DFT results

Within SCAN, Pb2ZrTiO6 (P4mm) (-3% uniaxial strain along [110]) (remark: doubtful: it relaxed to a cell whose proportions differ from the given one's by over 8%) is found to have a direction-averaged hole mass m_h (harmonic mean) of 0.525 mₑ, a strain energy of 6.386 meV/atom and a uniaxial stress (tension positive) of -5.020 GPa.

trigonal ordered Ga0.5Al0.5As (P3m1) was studied in HSE06@PBE, where its theoretical min. direct gap equals 1.614 eV.

Within vdW-DF-C09, CdI2-type vanadium(IV) telluride is found to have a net spin moment of 0.3 μ_B/atom.

Within PBEsol, rhombohedral RuNiAl4 (R-3m) (+3% (10-10) biaxial strain) is found to have a cell length c of 20.70 angstrom, a D_calc of 4.587 g/cm^3, a mean NN distance of 2.464 angstrom, a distance from ruthenium to the closest atom in its first coordination shell of 2.487 angstrom, a maximum distance from Ru to its first-shell neighbors of 2.596 angstrom and a strain perpendicular to the (10-10) plane of -3.094 %.

Within PBEsol, rhombohedral RhPt (R-3m) (-1.5% (10-10) biaxial strain) is found to have an average volume per atom of 14 Å3/atom.

monoclinic PbSnSSe (P2_1/m) was studied in PBEsol, where its energy relative to the ordered P2/m structure equals -10.42 meV/atom.

Within PBE, orthorhombic Al4P2AsSb (Pmm2) ([001] axis strained by +3%, remaining dimensions unchanged) is found to have a theoretical min. direct gap of 0.754 eV.

Within PBEsol+D3(BJ), In4AlP5 (Cm) is found to have a CBM effective mass of 0.09 mₑ.

An atomically thin sheet of InBCO was studied in PBEsol, where its theoretical min. direct gap equals 0.742 eV.

Within PET-OMAD-S (machine-learned potential), tiemannite (mercuric selenide) (+4.5% biaxial strain parallel to (001), zero out-of-plane strain) is found to have a softest optical mode frequency at q = 0 (negative if unstable) of 97.32 cm-1.

MnNi2 (I4/mmm) was studied in PET-OMat-S (machine-learned potential), where its elastic tensor component C44 equals 96.69 GPa, its Hill-averaged Poisson ratio equals 0.298, its longitudinal wave velocity of the polycrystalline aggregate equals 5.112 km s⁻¹, its S-wave velocity of the polycrystalline material equals 2.741 km s⁻¹ and its Debye characteristic temperature from elastic data equals 401.8 K.

Within PBEsol, orthorhombic ordered Hf0.5Ti0.5Ge (Amm2) (under +4.5% shear between [001] and [100]) is found to have an electronic density of states near the Fermi level (within about 0.2 eV) of 0.508 states/eV per atom, a Fermi velocity averaged over the Fermi surface of 3.720 10⁵ m/s, a strain energy of 1.097 meV/atom and a τ_shear of 0.140 GPa.

trigonal MgCu2S2Se (P3m1) was studied in PET-OMAD-S (machine-learned potential), where its enthalpy of formation equals -0.5 eV per atom.

Within PBEsol, NiCu (Fdd2) is found to have an enthalpy of formation of 0.0 eV per atom.

monoclinic Y3AlO6 (Cm) (-2.4% (001) biaxial strain) was studied in PBEsol, where its average volume per atom equals 13 Å3/atom.

MnFe2 (C2/m) was studied in LDA, where its net spin moment equals 0.0 μ_B/atom.

Within SCAN, FeNiB (Fmmm) (-3% biaxial strain in the (010) plane) is found to have an electronic density of states near the Fermi level (within about 0.2 eV) of 0.559 states/eV per atom, a DOS spin polarization near E_F of -46.68 % and a largest single-site spin moment (m_max) of 2.312 μ_B.

wurtzite indium(III) antimonide was studied in MACE-MPA-0 (machine-learned potential), where its arithmetic mean of the Voigt and Reuss shear moduli equals 17.86 GPa, its VRH-averaged elastic modulus E equals 46.58 GPa, its elastic tensor component C11 equals 63.94 GPa, its elastic tensor component C12 equals 32.98 GPa, its elastic tensor component C13 equals 21.78 GPa and its elastic tensor component C33 equals 75.08 GPa. In the lab, InSb (zincblende, F-43m) shows a shear modulus of 24.2 GPa (isotropic polycrystal average) and a Young's modulus of 61.9 GPa (isotropic polycrystal average).

Within PBEsol, CuCo3 (P-6m2) (+1.12% shear strain between [1-100] and [0001]) is found to have a net spin moment of 1.2 μ_B/atom.

rutile HfO2 (P42/mnm) was studied in PBE, where its ΔE (vs. P21/c phase) equals 27.52 meV/atom.

In3AlSb4 (Pmm2) was studied in PET-OMAD-S+D3(BJ) (machine-learned potential), where its incompressibility equals 49 GPa.

monoclinic Li2TaNbO6 (C2) was studied in PBEsol, where its theoretical E_gap equals 3.8 eV.

Within PBE, TaNb2N3 (Amm2) (+2% uniaxial strain along [100]) is found to have an electronic density of states near the Fermi level (within about 0.4 eV) of 0.189 states/eV per atom, a strain energy of 6.942 meV/atom and a uniaxial stress (tension positive) of 10.61 GPa.

rhombohedral zinc tin trioxide (R32) (at p = 5 GPa) was studied in PBEsol (remark: without LO-TO splitting), where its highest optical phonon frequency at Γ equals 666 cm-1.